Calculated properties

At the r2SCAN level, NiPt₃ (Cmmm) shows a ρλ figure of merit along the worst transport axis of 7.64 ×10⁻¹⁶ Ω m² and a transport spin polarization P_t of 12 %.

At the r2SCAN level, MgZr₂Ni₉ (P4/mmm) shows a Zr magnetic moment of -0.04 μB.

At the r2SCAN+rVV10 level, PdInTe₄ (C2/m) (remark: metallic, and in good metals electrons carry most of the heat) shows a bulk-to-shear modulus ratio of 2.55, a longitudinal sound velocity v_L of 3.29 km s⁻¹, a S-wave velocity V_S of 1.67 km s⁻¹, an average speed of sound of 1.87 km s⁻¹, a Debye temp. of 185 K and a glass limit of κ_lat of 0.41 W m⁻¹ K⁻¹.

According to r2SCAN, Nb6C2N (P-3m1) has an avg. Bader vol. (Nb) of 15.3 Å³, an avg. Bader vol. (C) of 11.2 Å³ and an avg. Bader vol. (N) of 10.3 Å³.

At the r2SCAN level, MnPd₂O₆ (Pnnm) shows a mean combined spin moment of each Mn atom and the polarization it induces of 3 μB.

At the r2SCAN level, EuGa (C2/m) shows an EFG V_zz (Ga) of 2.57 ×10²¹ V/m², an electric field gradient asymmetry η at the gallium nucleus of 0.04, a Ga NQCC (absolute value) of 10.6 MHz and a max. NQR freq. (Ga) of 5.32 MHz.

At the r2SCAN level, Ir₂HfSi (Cmcm) shows an ε″ (interband, 3 eV) of 17 and an ε″ (interband, 5 eV) of 11.

At the r2SCAN level, Rb₂AcTa₂O₇ (I4/mmm) shows an absorption cross section per unit volume of a small sphere in water from 400 to 700 nm of 2.3 μm²/μm³ and an absorption cross section per unit volume of a small sphere in water from 700 to 1350 nm of 21 μm²/μm³.

According to r2SCAN+rVV10, Be(NH₃)₂F₂ (P2₁/c) has a hole effective mass along b of 1.7 mₑ, a m_h at 2° to the (100) plane normal of 9.1 mₑ and a m_h at 2° to [001] of 39 mₑ.

At the r2SCAN level, ScAsS (Pnma) shows a mean net atomic charge of Sc from Bader analysis of 1.77 e, a mean net atomic charge of As from Bader analysis of -0.51 e and a mean net atomic charge of S from Bader analysis of -1.26 e.

At the r2SCAN level, LiAgSO4 (I-4) shows a shear modulus G of 11.3 GPa, a Young's modulus (Y) of 31.4 GPa, a ν of 0.39, a mass per unit volume of 3.60 g/cc, a bulk modulus (K) of 49.4 GPa and an A^U of 0.31.

At the r2SCAN level, Y4CoAg3 (P4/mmm) shows an Y 4d electron count per atom (filled states) of 2.2, a normalized first moment of the occupied Y 4d projected density of states about E_F of -1.80 eV, a Co 3d electron count per atom (filled states) of 7.8, a normalized first moment of the occupied Co 3d projected density of states about E_F of -1.90 eV, an Ag 4d electron count per atom (filled states) of 9.7 and a normalized first moment of the occupied Ag 4d projected density of states about E_F of -5.25 eV.

According to r2SCAN, Ca₃Pd₃Ge (Cmcm) has a formation energy per atom of -0.72 eV/atom.

According to r2SCAN+rVV10, C2H2KN9 (P21/c) has a bulk modulus B_0 of 22 GPa.

At the r2SCAN level, Ca2NiAl3 (R-3m) shows a ρλ figure of merit along the worst transport axis of 14.6 ×10⁻¹⁶ Ω m².

At the r2SCAN level, Tm₅Ir₃ (P6₃/mcm) shows a plasma frequency ω_p of 2.36 eV, a Fermi velocity v_F (rms) of 3.16 ×10⁵ m/s, a ρλ of 30.8 ×10⁻¹⁶ Ω m², a minimum unscreened plasma frequency of 2.31 eV, a ħω_p (max) of 2.46 eV and a ρλ product along the best axis of 27.0 ×10⁻¹⁶ Ω m².

At the r2SCAN level, LaMg₃Ga₂ (Immm) shows a N(E_F) of 0.20 per eV per atom.

According to r2SCAN, alpha-SrGe(PO₄)₂ has a bulk-to-shear modulus ratio of 1.50, a longitudinal sound velocity v_L of 6.41 km s⁻¹, a S-wave velocity V_S of 3.80 km s⁻¹, an average speed of sound of 4.21 km s⁻¹, a Debye temp. of 544 K and a glass limit of κ_lat of 1.5 W m⁻¹ K⁻¹.

At the r2SCAN level, Ac₂MgGa₇ (P4̄m2) shows an EFG V_zz (Ac) of 10.7 ×10²¹ V/m², an electric field gradient asymmetry η at the actinium nucleus of 0.56, an EFG V_zz (Mg) of -1.42 ×10²¹ V/m², an electric field gradient asymmetry η at the magnesium nucleus of 0.00, a Mg NQCC (absolute value) of 6.83 MHz and a max. NQR freq. (Mg) of 2.05 MHz.

At the r2SCAN level, Mg₄AgIn₂ (Cmmm) shows a formation energy per atom of -0.08 eV/atom.

At the r2SCAN level, CsPtWO₆ (Imma) shows a Cs 5p electron count per atom (filled states) of 6.0, a normalized first moment of the occupied Cs 5p projected density of states about E_F of -6.53 eV, a Pt 5d electron count per atom (filled states) of 7.3, a normalized first moment of the occupied Pt 5d projected density of states about E_F of -4.44 eV, a W 5d electron count per atom (filled states) of 3.1 and a normalized first moment of the occupied W 5d projected density of states about E_F of -4.78 eV.

At the r2SCAN level, Rh₄InAs₃ (Imm2) shows a reflectance at 450 nm of 45 %, a reflectance at 550 nm of 53 %, a reflectance at 633 nm of 54 % and a reflectance at 650 nm of 54 %.

At the r2SCAN+rVV10 level, Pr9Sb5O5 (P4/n) shows a first-neighbor distance r(Pr–O) of 2.30 angstrom and a first-neighbor distance r(Pr–Sb) of 3.24 angstrom.

At the r2SCAN level, LaPdAuSi₂ (I4̄m2) shows a La 5d partial density of states at the Fermi level per eV per La atom of 0.48, a La 4f partial density of states at the Fermi level per eV per La atom of 0.084, a Pd 4d partial density of states at the Fermi level per eV per Pd atom of 0.24, an Au 5d partial density of states at the Fermi level per eV per Au atom of 0.10 and a Si 3p partial density of states at the Fermi level per eV per Si atom of 0.30.